We ran RPBE on N-doped Σ3 (111)[1-10] symmetric tilt grain boundary in bcc Ta (one impurity atom per 0.76 nm²) (remark: the same calculation in r2SCAN missed its lab check) and found that its segregation energy at the most stable site, relative to an interstitial site in bulk Ta (negative = favorable segregation) is -0.62 eV.